{"formula": "Al8SbAs7", "sg": "F-43m", "case": "Ni on Al's site, an ordered alloy, on the 16e site with 3 As + 1 Sb neighbours at a mean 2.49 Å", "xc": "HSE06", "Ni–As nearest-neighbour bond length for charge 0 [Å]": 2.38, "Ni displacement from the ideal lattice site, charge state 0 [Å]": 0.20, "Ni–As nearest-neighbour bond length for charge -1 [Å]": 2.41, "Ni displacement from the ideal lattice site, charge state -1 [Å]": 0.16}